Calculated properties

r2SCAN+U+rVV10 predicts that AgMnSbO4F2 in P21/c has a magnetic moment of 0.0 μB/atom.
r2SCAN+U gives rhombohedral calcium magnesium vanadium oxide (CaMg3VO5) in R3m an enthalpy of formation of -2.9 eV/atom.
r2SCAN+rVV10 predicts that hexagonal Nb3SbS6 in P-62m has an enthalpy of formation of -1.1 eV/atom.
r2SCAN+D4 predicts that hexagonal Zr2TeBr2 in P6_3/mmc has a K_0 of 37 GPa.
r2SCAN+rVV10 gives monoclinic AlBSF4 in P2_1/c a V/N of 14 Å³ per atom.
r2SCAN+rVV10 predicts that monoclinic copper cobalt selenide (CuCo2Se3) in P2_1/m has an enthalpy of formation of -0.2 eV/atom.
DFT-r2SCAN predicts that orthorhombic manganese beryllium aluminum boride (Mn4BeAlB4) in Immm has a magnetic moment of 0.0 μB/atom.
DFT-r2SCAN predicts that monoclinic chromium silicide (CrSi3) in P2_1/m has an enthalpy of formation of -0.1 eV/atom.